Calculated properties

Calculations on Ge2 Pd1 Pt1 (space group Pmn2$_1$) with DFT (PBEsol) yield a D$_{calc}$ of 11.59 g cm⁻³, an average nearest-neighbor distance of 2.485 Å, a cell parameter a of 3.640 Å, a b lattice parameter of 5.731 Å, a c of 6.138 Å and an average nearest-neighbor distance around Pt (CN = 10) of 2.726 Å. With DFT (PBEsol), we obtain for TaVZr2C2N2 (space group Pm) a D$_{calc}$ of 8.662 g cm⁻³, an average nearest-neighbor distance of 2.194 Å, an average nearest-neighbor distance around Ta (CN = 6) of 2.198 Å and an average nearest-neighbor distance around V (CN = 6) of 2.164 Å. Calculations on B3 In1 Sc9 Sn2 (space group P$\bar{3}$m1) with r2SCAN meta-GGA yield a D$_{calc}$ of 4.310 g cm⁻³, an average nearest-neighbor distance of 2.523 Å, a cell parameter a of 6.593 Å, a c of 8.077 Å, an average nearest-neighbor distance around In (CN = 12) of 3.292 Å and an average nearest-neighbor distance around Sn (CN = 12) of 3.299 Å. Calculations on Ag1 Au1 O8 Re2 (space group I$\bar{4}$) with DFT (PBEsol) yield a D$_{calc}$ of 8.265 g cm⁻³, an average nearest-neighbor distance of 1.871 Å, a cell parameter a of 5.389 Å, a c of 11.14 Å, an average nearest-neighbor distance around Ag (CN = 8) of 2.521 Å and an average nearest-neighbor distance around Au (CN = 8) of 2.519 Å. With r2SCAN meta-GGA, we obtain for Al2 As1 Ga2 P3 (space group Fmm2) a D$_{calc}$ of 3.573 g cm⁻³, an average nearest-neighbor distance of 2.377 Å, a cell parameter a of 7.804 Å, a b lattice parameter of 7.805 Å, a c of 11.03 Å and an average nearest-neighbor distance around As (CN = 4) of 2.439 Å. With DFT (PBE), we obtain for Ga4Al2P3SbAs2 (space group Cm) a D$_{calc}$ of 4.173 g cm⁻³, an average nearest-neighbor distance of 2.427 Å, a cell parameter a of 14.96 Å, a b lattice parameter of 4.020 Å, a c of 9.595 Å and a lattice parameter β (conventional cell) of 105.9 deg. Calculations on Ge1 Hf1 Nb1 O8 Zr1 (space group P222) with DFT (PBE) yield a D$_{calc}$ of 7.203 g cm⁻³, an average nearest-neighbor distance of 1.941 Å, a cell parameter a of 4.977 Å, a b lattice parameter of 5.089 Å, a c of 5.126 Å and an average nearest-neighbor distance around Nb (CN = 4) of 2.006 Å. Calculations on Al1 Mo3 W2 (space group Pm) with DFT (PBEsol) yield a D$_{calc}$ of 12.31 g cm⁻³, an average nearest-neighbor distance of 2.683 Å, a cell parameter a of 2.717 Å, a b lattice parameter of 4.419 Å, a c of 7.673 Å and a lattice parameter β (conventional cell) of 90.72 deg. With DFT (PBEsol), we obtain for Ge3 Sn1 (space group P3m1) a D$_{calc}$ of 5.440 g cm⁻³, an average nearest-neighbor distance of 2.514 Å, a cell parameter a of 4.155 Å, a c of 6.873 Å and an average nearest-neighbor distance around Ge (CN = 4) of 2.541 Å. With DFT (PBEsol), we obtain for Y2Sc2InGa2N7 (space group Imm2) a D$_{calc}$ of 6.213 g cm⁻³, an average nearest-neighbor distance of 2.198 Å, a cell parameter a of 3.199 Å, a b lattice parameter of 4.669 Å, a c of 22.19 Å and an average nearest-neighbor distance around In (CN = 6) of 2.322 Å. With DFT (PBE), we obtain for MoW3Pt6Au6 (space group I4mm) a D$_{calc}$ of 18.83 g cm⁻³, an average nearest-neighbor distance of 2.788 Å, a cell parameter a of 5.628 Å, a c of 16.70 Å, an average nearest-neighbor distance around Mo (CN = 12) of 2.853 Å and an average nearest-neighbor distance around W (CN = 12) of 2.865 Å. Calculations on InGaO3 (space group R32) with DFT (PBE) yield a D$_{calc}$ of 6.631 g cm⁻³, an average nearest-neighbor distance of 2.057 Å, a cell parameter a of 5.345 Å, a c of 14.12 Å and an average nearest-neighbor distance around Ga (CN = 6) of 2.055 Å. Calculations on CsRbSn4Cl5Br5 (space group P1) with DFT (PBE) yield a D$_{calc}$ of 3.789 g cm⁻³, an average nearest-neighbor distance of 2.825 Å, a cell parameter a of 8.461 Å, a b lattice parameter of 8.490 Å, a c of 9.781 Å and an average nearest-neighbor distance around Cs (CN = 10) of 3.772 Å. With DFT (PBE), we obtain for Ag1 Ir1 (space group P4/mmm) a D$_{calc}$ of 15.46 g cm⁻³, an average nearest-neighbor distance of 2.701 Å, an average nearest-neighbor distance around Ir (CN = 12) of 2.847 Å and an average nearest-neighbor distance around Ag (CN = 12) of 2.847 Å. With DFT (PBEsol), we obtain for Ga10AlSbP12 (space group P1) a D$_{calc}$ of 4.087 g cm⁻³, an average nearest-neighbor distance of 2.353 Å, a cell parameter a of 6.729 Å, a b lattice parameter of 7.675 Å, a c of 10.43 Å and an average nearest-neighbor distance around Al (CN = 4) of 2.372 Å. Calculations on As3 Ga4 P1 (space group P$\bar{4}$3m) with DFT (PBEsol) yield a D$_{calc}$ of 5.045 g cm⁻³, an average nearest-neighbor distance of 2.404 Å, a cell parameter a of 5.604 Å, an average nearest-neighbor distance around P (CN = 4) of 2.381 Å and an average nearest-neighbor distance around As (CN = 4) of 2.442 Å.